Simulation summary

| Crystal | Space group | System | Method | Volume [Å³ per atom] |
|---|---|---|---|---|
| Ga2AlN2P | P3m1, trigonal | -1% biaxial strain parallel to (11-20) | r2SCAN | 14 |